First-principles data

With DFT (r2SCAN), we obtain for bridgmanite (MgSiO3) (Pnma) a root mean square displacement (RMSD) of O along the crystallographic a axis at 298 K of 0.059 Å, an rms vibrational amplitude of O in the b direction at 298 K of 0.060 Å and a 298 K rms displacement ⟨u_c²⟩^(1/2) of oxygen atoms of 0.059 Å.
Calculations on SrNb₈O₁₄ (#55) with DFT (r2SCAN) yield a root mean square displacement (RMSD) of Sr along the crystallographic a axis at 298 K of 0.097 Å, an rms vibrational amplitude of Sr in the b direction at 298 K of 0.115 Å, a 298 K rms displacement ⟨u_c²⟩^(1/2) of strontium atoms of 0.140 Å, a root mean square displacement (RMSD) of Nb along the crystallographic a axis at 298 K of 0.056 Å, an rms vibrational amplitude of Nb in the b direction at 298 K of 0.052 Å and a 298 K rms displacement ⟨u_c²⟩^(1/2) of niobium atoms of 0.052 Å.
Calculations on Na₃RuO₄ (#12) with DFT (r2SCAN) yield a root mean square displacement (RMSD) of Na along the crystallographic a axis at 298 K of 0.126 Å, an rms vibrational amplitude of Na in the b direction at 298 K of 0.106 Å, a 298 K rms displacement ⟨u_c²⟩^(1/2) of sodium atoms of 0.125 Å, a root mean square displacement (RMSD) of Ru along the crystallographic a axis at 298 K of 0.062 Å, an rms vibrational amplitude of Ru in the b direction at 298 K of 0.062 Å and a 298 K rms displacement ⟨u_c²⟩^(1/2) of ruthenium atoms of 0.067 Å.
With DFT (r2SCAN), we obtain for monoclinic strontium chromate(VI) a root mean square displacement (RMSD) of O along the crystallographic a axis at 298 K of 0.121 Å, an rms vibrational amplitude of O in the b direction at 298 K of 0.122 Å and a 298 K rms displacement ⟨u_c²⟩^(1/2) of oxygen atoms of 0.120 Å.
Calculations on AgCuSc2O4 (P-6m2) with DFT (r2SCAN) yield a 298 K rms displacement ⟨u_c²⟩^(1/2) of silver atoms of 0.070 Å, an Ag RMS displacement ⊥ c at 298 K of 0.126 Å, a 298 K rms displacement ⟨u_c²⟩^(1/2) of copper atoms of 0.067 Å, a Cu RMS displacement ⊥ c at 298 K of 0.139 Å, a 298 K rms displacement ⟨u_c²⟩^(1/2) of scandium atoms of 0.091 Å and a Sc RMS displacement ⊥ c at 298 K of 0.065 Å.
With DFT (r2SCAN), we obtain for Sr4BiO7 (P21) a root mean square displacement (RMSD) of Sr along the crystallographic a axis at 298 K of 0.082 Å, an rms vibrational amplitude of Sr in the b direction at 298 K of 0.096 Å, a 298 K rms displacement ⟨u_c²⟩^(1/2) of strontium atoms of 0.088 Å, a root mean square displacement (RMSD) of Bi along the crystallographic a axis at 298 K of 0.063 Å, an rms vibrational amplitude of Bi in the b direction at 298 K of 0.067 Å and a 298 K rms displacement ⟨u_c²⟩^(1/2) of bismuth atoms of 0.064 Å.
With DFT (r2SCAN), we obtain for BaSn₃O₄ (#190) a 298 K rms displacement ⟨u_c²⟩^(1/2) of barium atoms of 0.091 Å, a Ba RMS displacement ⊥ c at 298 K of 0.108 Å, a 298 K rms displacement ⟨u_c²⟩^(1/2) of tin atoms of 0.083 Å, a Sn RMS displacement ⊥ c at 298 K of 0.101 Å, a 298 K rms displacement ⟨u_c²⟩^(1/2) of oxygen atoms of 0.100 Å and an O RMS displacement ⊥ c at 298 K of 0.118 Å.
With DFT (r2SCAN), we obtain for copper(II) tantalate (CuTa₂O₆) (#2) a root mean square displacement (RMSD) of O along the crystallographic a axis at 298 K of 0.094 Å, an rms vibrational amplitude of O in the b direction at 298 K of 0.079 Å and a 298 K rms displacement ⟨u_c²⟩^(1/2) of oxygen atoms of 0.082 Å.
With r2SCAN+rVV10, we obtain for thallium tetrathiophosphate (Tl₃PS₄) (#62) a root mean square displacement (RMSD) of Tl along the crystallographic a axis at 298 K of 0.170 Å, an rms vibrational amplitude of Tl in the b direction at 298 K of 0.206 Å, a 298 K rms displacement ⟨u_c²⟩^(1/2) of thallium atoms of 0.175 Å, a root mean square displacement (RMSD) of P along the crystallographic a axis at 298 K of 0.121 Å, an rms vibrational amplitude of P in the b direction at 298 K of 0.154 Å and a 298 K rms displacement ⟨u_c²⟩^(1/2) of phosphorus atoms of 0.127 Å.
With DFT (r2SCAN), we obtain for Ba₂Cu(PO₄)₂ (#12) a root mean square displacement (RMSD) of Ba along the crystallographic a axis at 298 K of 0.088 Å, an rms vibrational amplitude of Ba in the b direction at 298 K of 0.093 Å, a 298 K rms displacement ⟨u_c²⟩^(1/2) of barium atoms of 0.095 Å, a root mean square displacement (RMSD) of Cu along the crystallographic a axis at 298 K of 0.087 Å, an rms vibrational amplitude of Cu in the b direction at 298 K of 0.072 Å and a 298 K rms displacement ⟨u_c²⟩^(1/2) of copper atoms of 0.099 Å.
With DFT (r2SCAN), we obtain for lanthanum(III) formate (La(HCO₂)₃) (#160) a 298 K rms displacement ⟨u_c²⟩^(1/2) of oxygen atoms of 0.112 Å and an O RMS displacement ⊥ c at 298 K of 0.133 Å.
Calculations on PbSnS₃ (#62) with r2SCAN+rVV10 yield a root mean square displacement (RMSD) of S along the crystallographic a axis at 298 K of 0.109 Å, an rms vibrational amplitude of S in the b direction at 298 K of 0.096 Å and a 298 K rms displacement ⟨u_c²⟩^(1/2) of sulfur atoms of 0.100 Å.
With r2SCAN+rVV10, we obtain for NiPSe3 (C2/m) a root mean square displacement (RMSD) of Ni along the crystallographic a axis at 298 K of 0.090 Å, an rms vibrational amplitude of Ni in the b direction at 298 K of 0.092 Å, a 298 K rms displacement ⟨u_c²⟩^(1/2) of nickel atoms of 0.118 Å, a root mean square displacement (RMSD) of P along the crystallographic a axis at 298 K of 0.080 Å, an rms vibrational amplitude of P in the b direction at 298 K of 0.080 Å and a 298 K rms displacement ⟨u_c²⟩^(1/2) of phosphorus atoms of 0.105 Å.
Calculations on Ba₂Pd(PO₄)₂ (#12) with DFT (r2SCAN) yield a root mean square displacement (RMSD) of Ba along the crystallographic a axis at 298 K of 0.088 Å, an rms vibrational amplitude of Ba in the b direction at 298 K of 0.096 Å, a 298 K rms displacement ⟨u_c²⟩^(1/2) of barium atoms of 0.092 Å, a root mean square displacement (RMSD) of Pd along the crystallographic a axis at 298 K of 0.083 Å, an rms vibrational amplitude of Pd in the b direction at 298 K of 0.068 Å and a 298 K rms displacement ⟨u_c²⟩^(1/2) of palladium atoms of 0.092 Å.
With DFT (r2SCAN), we obtain for Ba₂HfZrN₄ (#99) a 298 K rms displacement ⟨u_c²⟩^(1/2) of barium atoms of 0.092 Å, a Ba RMS displacement ⊥ c at 298 K of 0.095 Å, a 298 K rms displacement ⟨u_c²⟩^(1/2) of hafnium atoms of 0.064 Å, a Hf RMS displacement ⊥ c at 298 K of 0.060 Å, a 298 K rms displacement ⟨u_c²⟩^(1/2) of zirconium atoms of 0.065 Å and a Zr RMS displacement ⊥ c at 298 K of 0.061 Å.
With r2SCAN+rVV10, we obtain for Y₃In₃ZrTe₈ (#166) a 298 K rms displacement ⟨u_c²⟩^(1/2) of tellurium atoms of 0.110 Å and a Te RMS displacement ⊥ c at 298 K of 0.104 Å.
Calculations on CoSn-type NiIn with DFT (r2SCAN) yield a 298 K rms displacement ⟨u_c²⟩^(1/2) of nickel atoms of 0.075 Å, a Ni RMS displacement ⊥ c at 298 K of 0.079 Å, a 298 K rms displacement ⟨u_c²⟩^(1/2) of indium atoms of 0.087 Å and an In RMS displacement ⊥ c at 298 K of 0.086 Å.
Calculations on RbGaCr₂O₈ (#12) with DFT (r2SCAN) yield a root mean square displacement (RMSD) of Cr along the crystallographic a axis at 298 K of 0.098 Å, an rms vibrational amplitude of Cr in the b direction at 298 K of 0.082 Å, a 298 K rms displacement ⟨u_c²⟩^(1/2) of chromium atoms of 0.099 Å, a root mean square displacement (RMSD) of O along the crystallographic a axis at 298 K of 0.132 Å, an rms vibrational amplitude of O in the b direction at 298 K of 0.122 Å and a 298 K rms displacement ⟨u_c²⟩^(1/2) of oxygen atoms of 0.131 Å.
With DFT (r2SCAN), we obtain for Gd3SbO7 (Cmcm) a root mean square displacement (RMSD) of Gd along the crystallographic a axis at 298 K of 0.089 Å, an rms vibrational amplitude of Gd in the b direction at 298 K of 0.067 Å, a 298 K rms displacement ⟨u_c²⟩^(1/2) of gadolinium atoms of 0.064 Å, a root mean square displacement (RMSD) of Sb along the crystallographic a axis at 298 K of 0.054 Å, an rms vibrational amplitude of Sb in the b direction at 298 K of 0.050 Å and a 298 K rms displacement ⟨u_c²⟩^(1/2) of antimony atoms of 0.048 Å.
With r2SCAN+rVV10, we obtain for NaLaSe₂ (#166) a 298 K rms displacement ⟨u_c²⟩^(1/2) of sodium atoms of 0.135 Å, a Na RMS displacement ⊥ c at 298 K of 0.153 Å, a 298 K rms displacement ⟨u_c²⟩^(1/2) of lanthanum atoms of 0.116 Å, a La RMS displacement ⊥ c at 298 K of 0.087 Å, a 298 K rms displacement ⟨u_c²⟩^(1/2) of selenium atoms of 0.107 Å and a Se RMS displacement ⊥ c at 298 K of 0.100 Å.
With r2SCAN+rVV10, we obtain for NaLi2AcBi2 (P-3m1) a 298 K rms displacement ⟨u_c²⟩^(1/2) of bismuth atoms of 0.100 Å and a Bi RMS displacement ⊥ c at 298 K of 0.093 Å.
With r2SCAN+U, we obtain for nickel(II) molybdate (NiMoO₄) (#63) a root mean square displacement (RMSD) of O along the crystallographic a axis at 298 K of 0.090 Å, an rms vibrational amplitude of O in the b direction at 298 K of 0.091 Å and a 298 K rms displacement ⟨u_c²⟩^(1/2) of oxygen atoms of 0.093 Å.
Calculations on ErTi₂Ga₄ (#139) with DFT (r2SCAN) yield a 298 K rms displacement ⟨u_c²⟩^(1/2) of erbium atoms of 0.102 Å, an Er RMS displacement ⊥ c at 298 K of 0.075 Å, a 298 K rms displacement ⟨u_c²⟩^(1/2) of titanium atoms of 0.068 Å, a Ti RMS displacement ⊥ c at 298 K of 0.076 Å, a 298 K rms displacement ⟨u_c²⟩^(1/2) of gallium atoms of 0.115 Å and a Ga RMS displacement ⊥ c at 298 K of 0.076 Å.
With DFT (r2SCAN), we obtain for LiCuVO4 (Imma) a root mean square displacement (RMSD) of V along the crystallographic a axis at 298 K of 0.060 Å, an rms vibrational amplitude of V in the b direction at 298 K of 0.071 Å, a 298 K rms displacement ⟨u_c²⟩^(1/2) of vanadium atoms of 0.077 Å, a root mean square displacement (RMSD) of O along the crystallographic a axis at 298 K of 0.081 Å, an rms vibrational amplitude of O in the b direction at 298 K of 0.081 Å and a 298 K rms displacement ⟨u_c²⟩^(1/2) of oxygen atoms of 0.097 Å.
Calculations on GdSF (P4/nmm) with DFT (r2SCAN) yield a 298 K rms displacement ⟨u_c²⟩^(1/2) of gadolinium atoms of 0.076 Å, a Gd RMS displacement ⊥ c at 298 K of 0.068 Å, a 298 K rms displacement ⟨u_c²⟩^(1/2) of sulfur atoms of 0.078 Å, a S RMS displacement ⊥ c at 298 K of 0.075 Å, a 298 K rms displacement ⟨u_c²⟩^(1/2) of fluorine atoms of 0.086 Å and a F RMS displacement ⊥ c at 298 K of 0.091 Å.
With DFT (r2SCAN), we obtain for Zr₂RuPdBi₂ (#122) a 298 K rms displacement ⟨u_c²⟩^(1/2) of bismuth atoms of 0.070 Å and a Bi RMS displacement ⊥ c at 298 K of 0.071 Å.
Calculations on ZnCoTeO6 (P-31c) with r2SCAN+U yield a 298 K rms displacement ⟨u_c²⟩^(1/2) of zinc atoms of 0.082 Å, a Zn RMS displacement ⊥ c at 298 K of 0.083 Å, a 298 K rms displacement ⟨u_c²⟩^(1/2) of cobalt atoms of 0.064 Å, a Co RMS displacement ⊥ c at 298 K of 0.056 Å, a 298 K rms displacement ⟨u_c²⟩^(1/2) of tellurium atoms of 0.064 Å and a Te RMS displacement ⊥ c at 298 K of 0.054 Å.
With DFT (r2SCAN), we obtain for Gd₅Y₃O₁₂ (#24) a root mean square displacement (RMSD) of O along the crystallographic a axis at 298 K of 0.077 Å, an rms vibrational amplitude of O in the b direction at 298 K of 0.077 Å and a 298 K rms displacement ⟨u_c²⟩^(1/2) of oxygen atoms of 0.077 Å.
Calculations on Ti6C3N2 (C2/m) with DFT (r2SCAN) yield a root mean square displacement (RMSD) of Ti along the crystallographic a axis at 298 K of 0.051 Å, an rms vibrational amplitude of Ti in the b direction at 298 K of 0.051 Å, a 298 K rms displacement ⟨u_c²⟩^(1/2) of titanium atoms of 0.051 Å, a root mean square displacement (RMSD) of C along the crystallographic a axis at 298 K of 0.057 Å, an rms vibrational amplitude of C in the b direction at 298 K of 0.057 Å and a 298 K rms displacement ⟨u_c²⟩^(1/2) of carbon atoms of 0.059 Å.
Calculations on ZnGaSnSb3 (Imm2) with r2SCAN+rVV10 yield a root mean square displacement (RMSD) of Sn along the crystallographic a axis at 298 K of 0.111 Å, an rms vibrational amplitude of Sn in the b direction at 298 K of 0.109 Å, a 298 K rms displacement ⟨u_c²⟩^(1/2) of tin atoms of 0.112 Å, a root mean square displacement (RMSD) of Sb along the crystallographic a axis at 298 K of 0.109 Å, an rms vibrational amplitude of Sb in the b direction at 298 K of 0.107 Å and a 298 K rms displacement ⟨u_c²⟩^(1/2) of antimony atoms of 0.108 Å.
Calculations on PbFCl-type yttrium sulfofluoride with DFT (r2SCAN) yield a 298 K rms displacement ⟨u_c²⟩^(1/2) of yttrium atoms of 0.075 Å, an Y RMS displacement ⊥ c at 298 K of 0.068 Å, a 298 K rms displacement ⟨u_c²⟩^(1/2) of sulfur atoms of 0.075 Å, a S RMS displacement ⊥ c at 298 K of 0.073 Å, a 298 K rms displacement ⟨u_c²⟩^(1/2) of fluorine atoms of 0.084 Å and a F RMS displacement ⊥ c at 298 K of 0.090 Å.
Calculations on C₈H₁₀Mn₃N₈O₁₀ (#14) with r2SCAN+rVV10 yield a root mean square displacement (RMSD) of H along the crystallographic a axis at 298 K of 0.221 Å, an rms vibrational amplitude of H in the b direction at 298 K of 0.209 Å and a 298 K rms displacement ⟨u_c²⟩^(1/2) of hydrogen atoms of 0.211 Å.